DFT results

compound	system	method	remark	result
product complex of the gas-phase ligand exchange Ir(acac)(cod) + SiH2Cl2 → Ir(cod)Cl + SiH2ClOC(CH3)(CHC(CH3)(O))	singlet; acac: acetylacetonate, cod: 1,5-cyclooctadiene	ωB97X-D3(BJ)	-	Ir-O bond length (bond that breaks during the reaction) 3.34 Å; Mayer bond order of the reaction's scissile Ir–O bond 0.00; Si-Cl bond length (bond that breaks during the reaction) 3.36 Å; Mayer bond order of the reaction's scissile Si–Cl bond 0.07; Ir–Cl distance (bond formed in the reaction) 2.36 Å; Mayer bond index of the Ir-Cl bond that the reaction creates 0.65
Cu2O(100) slab with 5.6 bridge-bonded OH per nm² (native Cu oxide model)	reaction O-H* + MoCl5 → O-MoCl4* + HCl at a full inhibitor layer of bis(dimethylamino)dimethylsilane (bound by SiMe2(NMe2)2 + H* → SiC4H12N* + C2H7N; 1.4 per nm²), 1.43 nm² surface unit cell	optB88-vdW//r²SCAN+rVV10	not checked against measurements; an unconfirmed saddle	ΔETS (vs. separated reactants) -1.06 eV; activation barrier relative to the adsorbed state 0.74 eV; ETS(inhibited) − ETS(uninhibited), each at its best site 0.66 eV